{"compound": "InGaZnO4 in the amorphous state", "system": "O atom (bonded to 1 In and 2 Ga; to 1 In, 2 Ga and 1 Zn without the defect; 2.83 Å from the defect) at an O vacancy (charge 0; the missing O was bonded to 1 In, 1 Ga and 1 Zn; nearest metals Zn at 1.6 Å, Ga at 1.9 Å, In at 1.9 Å, Ga at 2.6 Å and Ga at 3.0 Å)", "method": "HSE06 on r2SCAN geometries", "remark": "such values missed their lab check; a learned potential made the glass", "¹⁷O quadrupole coupling constant (C_Q) [MHz]": 4.63}